Simulation summary

Compound & System & Functional & Result \\
\hline
gaseous SeI⁺ & cation of: selenium monoiodide & ωB97M-V//ωB97X-D3(BJ) & GS spin multiplicity 3 \\
gaseous TiF & - & ωB97M-V//PBE0-D3(BJ) & multiplicity of the most stable spin state 4 \\